Computed values

[PBE+D3(BJ)] BiSbSTe2, freestanding sheet, two layers, turned 180°, Te over Sb (remark: doubtful): ionization potential = 4.93 eV
[LDA] PbSe, freestanding sheet, two layers, parallel, Pb over a hollow (remark: doubtful): ionization potential = 5.96 eV
[LDA] HfSTe, freestanding sheet: ionization potential = 5.51 eV
[PBE+D4] InGaTe2, freestanding sheet, two layers, turned 180°, Te over Te (remark: doubtful): ionization potential = 5.06 eV
[PBE] GeSb2Te4, freestanding sheet, two layers, turned 180°, Te over Te (remark: doubtful): ionization potential = 4.19 eV
[PBE+D3(BJ)] GaSe, freestanding sheet, two layers, turned 180°, Se over Ga: ionization potential = 5.49 eV
[PBE+D3(BJ)] ZrAsBr, freestanding sheet (remark: doubtful): ionization potential = 5.24 eV
[BLYP+D3] Al2SeS, freestanding sheet, two layers, parallel, Se over S (remark: doubtful): ionization potential = 5.48 eV
[PBE+D3(BJ)] MoSSe, freestanding sheet (remark: doubtful): ionization potential = 5.97 eV
[LDA] InTe, freestanding sheet, two layers, turned 180°, Te over a hollow: ionization potential = 4.99 eV
[r²SCAN+rVV10] InS, freestanding sheet, two layers, parallel, S over In: ionization potential = 6.37 eV
[LDA] HfSe2, freestanding sheet: ionization potential = 6.67 eV
[PBE] VTe2, freestanding sheet: ionization potential = 5.02 eV
[LDA] SnSb2Te4, freestanding sheet, two layers, parallel, Te over Te: ionization potential = 5.15 eV
[PBE+D3(BJ)] SbGaSe2S, freestanding sheet, two layers, parallel, Se over S (remark: doubtful): ionization potential = 5.34 eV
[rev-vdW-DF2] SnBiSbS4, freestanding sheet, two layers, parallel, S over S (remark: doubtful): ionization potential = 5.98 eV
[PBE+D3(BJ)] Bi2S3, freestanding sheet: ionization potential = 6.42 eV
[optB86b-vdW] SnSSe, freestanding sheet, two layers, parallel, S over S (remark: doubtful): ionization potential = 5.99 eV
[LDA] Sb2SeTe2, freestanding sheet (remark: doubtful): ionization potential = 5.50 eV
[r2SCAN] MoSeTe, freestanding sheet, two layers, turned 180°, Te over Se (remark: doubtful): ionization potential = 5.69 eV
[PBEsol] HgGeSe2, sheet (remark: doubtful): ionization potential = 5.53 eV
[SCAN] WS2, freestanding sheet, two layers, turned 180°, S over W: ionization potential = 5.51 eV
[LDA] SnZnSe2, freestanding sheet, two layers, parallel, Se over Se (remark: doubtful): ionization potential = 6.57 eV
[r²SCAN+rVV10] MoS2, freestanding sheet, two layers, parallel, S over S: ionization potential = 5.90 eV
[LDA] SiSSe, freestanding sheet, two layers, parallel, Se over S (remark: doubtful): ionization potential = 6.02 eV
[HSE06@PBE] InGaSeTe, freestanding sheet, two layers, parallel, Se over a hollow (remark: doubtful): ionization potential = 5.11 eV
[r²SCAN+rVV10] CrPCl, freestanding sheet, two layers, turned 180°, P over Cr (remark: doubtful): ionization potential = 6.77 eV
[HSE06] BiSbSe3, freestanding sheet (remark: doubtful): ionization potential = 6.09 eV
[LDA] BiSbSeTe2, sheet, two layers, turned 180°, Te over Se (remark: doubtful): ionization potential = 5.22 eV
[PBE] WSTe, freestanding sheet, two layers, turned 180°, S over W (remark: doubtful): ionization potential = 3.06 eV
[LDA] SnS2, freestanding sheet, two layers, parallel, S over Sn: ionization potential = 6.85 eV
[LDA] Bi2SeTe2, freestanding sheet (remark: doubtful): ionization potential = 5.89 eV